Simulation summary

HfTi2NbN4 (space group P2/m, monoclinic) was studied in PBEsol, where its mean atomic volume equals 10.1 Å3/atom.